Computed values

crystal, system, functional, remark, quadrupole coupling C_Q of ¹⁷O [MHz]
low-density a-InGaZnO4 model with ρ = 4.75 g·cm⁻³, "O atom (bonded to 1 In and 2 Zn; 3.38 Å from the defect) at interstitial H (charge -1; as a hydroxyl; nearest metals Zn at 2.4 Å, In at 2.7 Å, Ga at 3.0 Å, Zn at 3.4 Å and Zn at 4.0 Å)", HSE06 on r2SCAN geometries, "such values missed their lab check; a learned potential made the glass; metals trap two of the electrons, and in HSE06 such forms are almost never as stable as charge +1; includes a lasting rearrangement of the glass", 5.20